First-principles data

According to DFT-HSE06, LiCoRhF6 in P42nm has a sizes of the largest moments within atomic spheres (Co) of 2.65 μB.
According to DFT-r2SCAN, Ba2Ag3Al4Ge in P-4m2 has an interband ε2 (0.5 eV) of 95, an interband ε2 (0.75 eV) of 58, an interband ε2 (1 eV) of 27, an interband ε2 (1.25 eV) of 20, an interband ε2 (1.5 eV) of 18 and an interband ε2 (2 eV) of 15.
At the DFT-r2SCAN level, PmO(OH) in P21/m shows an electrons per atom (filled shells, Pm 5d) of 1.2, a band centre from the valence band top (filled shells, Pm 5d) of -2.08 eV, an electrons per atom (filled shells, O 2p) of 4.9, a band centre from the valence band top (filled shells, O 2p) of -1.92 eV, an electrons per atom (filled shells, H 1s) of 0.3 and a band centre from the valence band top (filled shells, H 1s) of -5.67 eV.
According to r2SCAN+rVV10, SrAuSb in P-6m2 has a nearest neighbours (Au–Sb) of 2.69 Å and a nearest neighbours (Sr–Sb) of 3.50 Å.
According to DFT-r2SCAN, TiNb2Pd8 in C2/m has a colour CIELAB (L*) of 80, a colour CIELAB (a*) of 1, a colour CIELAB (b*) of 0.00 and a colour CIELAB (C*) of 1.
According to r2SCAN+rVV10 shifted to the HSE06 gap, BaSrMnS3 in Cmcm has a refractive index at long wavelengths of 2.17, an electronic permittivity of 4.71, a refractive index at 589 nm of 2.27, a birefringence at long wavelengths of 0.056, a birefringence at 589 nm of 0.076 and a Abbe number of 14.
According to DFT-r2SCAN, CrPTe in P213 has an electron density of states mass of 3.5 m_e, an effective density of conduction states at 300 K of 1.7e+20 per cm³, a distance to the next conduction band of its spin of 0.00 eV, a distance to the conduction bottom of the other spin of 0.30 eV, a hole mass of 0.36 m_e and a hole density of states mass of 1.2 m_e.
At the DFT-r2SCAN level, Pd3In2P in Cmcm shows a plasma frequency of 4.57 eV, a rms Fermi velocity of 6.10 ×10⁵ m/s, a resistivity times mean free path of 15.4 ×10⁻¹⁶ Ω m², a lowest plasma frequency of 4.16 eV, a highest plasma frequency of 4.78 eV and a resistivity times mean free path along best axis of 13.4 ×10⁻¹⁶ Ω m².
According to DFT-r2SCAN, CaSc3Pd8 in R3m has a mean Bader charge (Ca) of 1.35 e, a mean Bader charge (Sc) of 1.60 e and a mean Bader charge (Pd) of -0.77 e.
At the DFT-r2SCAN level, Ca2MgAu9Zn2 in C222 shows a unscreened plasma energy of free electrons of 4.99 eV, a least unscreened plasma energy over polarisations of 4.85 eV, a plasmonic quality −ε1/ε2 at 633 nm of 0.71, a sunlight absorbed by an opaque piece of 31 %, a daylight through a 10 nm film of 25 % and a width of hyperbolic range of 0.00 eV.
According to DFT-r2SCAN, La2CuZn3Al4 in P-4m2 has a states at the Fermi level of 0.35 per eV per atom.
At the DFT-r2SCAN level, YCu4Ge2 in P42/mnm shows an electrons per atom (filled shells, Y 4d) of 2.3, a band centre from the Fermi level (filled shells, Y 4d) of -2.74 eV, an electrons per atom (filled shells, Cu 3d) of 9.7, a band centre from the Fermi level (filled shells, Cu 3d) of -3.26 eV, an electrons per atom (filled shells, Ge 4s) of 1.4 and a band centre from the Fermi level (filled shells, Ge 4s) of -9.14 eV.
At the r2SCAN+rVV10 shifted to the HSE06 gap level, PdTeBrCl in P-1 shows a theoretical onset above band gap of 0.27 eV, an onset of direct absorption at 10 per μm of 2.03 eV, a direct absorption at 589 nm of 14 per μm and an efficiency of an ideal solar cell 0.5 μm thick by direct absorption of 22.7 %.
At the r2SCAN+rVV10 level, CrNb2S6 in C2/m shows an elastic constant (C44) of 37.6 GPa, an elastic constant (C55) of 36.0 GPa, an elastic constant (C66) of 27.4 GPa, an elastic constant (C15) of 13.7 GPa, an elastic constant (C25) of 8.0 GPa and an elastic constant (C35) of 27.9 GPa.
According to DFT-r2SCAN, Cs3NdSb2O6 in P-3m1 has a nearest neighbours (Sb–O) of 1.94 Å, a nearest neighbours (Nd–O) of 2.39 Å and a nearest neighbours (Cs–O) of 3.18 Å.
At the DFT-r2SCAN level, YAsS in Pnma shows a mean Bader basin volume (Y) of 14.3 Å³, a mean Bader basin volume (As) of 22.8 Å³ and a mean Bader basin volume (S) of 25.4 Å³.
At the DFT-r2SCAN level, Mg3Pd4In4 in Immm shows an interband ε2 (3 eV) of 7.6 and an interband ε2 (5 eV) of 4.6.
At the DFT-r2SCAN level, In4GaBi in Immm shows an electrons per atom (filled shells, In 5s) of 1.4, a band centre from the Fermi level (filled shells, In 5s) of -4.44 eV, an electrons per atom (filled shells, In 5p) of 1.6, an electrons per atom (filled shells, Ga 4s) of 1.2, a band centre from the Fermi level (filled shells, Ga 4s) of -5.88 eV and an electrons per atom (filled shells, Ga 4p) of 2.0.
At the DFT-r2SCAN level, Mg3Au12Ga in P4/mmm shows an interband ε2 (3 eV) of 9.1 and an interband ε2 (5 eV) of 4.8.
According to r2SCAN+rVV10, Ba(OH)Cl·2H2O in P4/nmm has a mean Bader basin volume (Ba) of 25.0 Å³, a mean Bader basin volume (O) of 15.9 Å³, a mean Bader basin volume (H) of 1.7 Å³ and a mean Bader basin volume (Cl) of 32.4 Å³.
According to r2SCAN+rVV10, Rb3Li2PbCl9 in P-3m1 has an electrons per atom (filled shells, Rb 4p) of 6.0, a band centre from the valence band top (filled shells, Rb 4p) of -8.94 eV, an electrons per atom (filled shells, Pb 6s) of 1.3, a band centre from the valence band top (filled shells, Pb 6s) of -8.59 eV, an electrons per atom (filled shells, Pb 6p) of 1.7 and an electrons per atom (filled shells, Cl 3p) of 5.6.
According to DFT-r2SCAN, Zr3Pd2Zn4 in Cccm has an electrons per atom (filled shells, Zr 4d) of 3.4, a band centre from the Fermi level (filled shells, Zr 4d) of -2.08 eV, an electrons per atom (filled shells, Pd 4d) of 9.3, a band centre from the Fermi level (filled shells, Pd 4d) of -3.48 eV, an electrons per atom (filled shells, Zn 3d) of 9.9 and a band centre from the Fermi level (filled shells, Zn 3d) of -7.52 eV.
According to DFT-r2SCAN, Sr2CeCu2S5 in C2/m has a field gradient Vzz (Sr) of 4.08 ×10²¹ V/m², a field gradient's asymmetry (Sr) of 0.16, a quadrupole coupling size (Sr) of 30.1 MHz, a highest NQR line (Sr) of 5.00 MHz, a field gradient Vzz (Cu) of 1.74 ×10²¹ V/m² and a field gradient's asymmetry (Cu) of 0.22.
At the DFT-r2SCAN level, Y2Ru3Ge in R-3m shows a plasma frequency of 3.60 eV, a rms Fermi velocity of 3.49 ×10⁵ m/s, a resistivity times mean free path of 14.4 ×10⁻¹⁶ Ω m², a lowest plasma frequency of 3.54 eV, a highest plasma frequency of 3.73 eV and a resistivity times mean free path along best axis of 14.4 ×10⁻¹⁶ Ω m².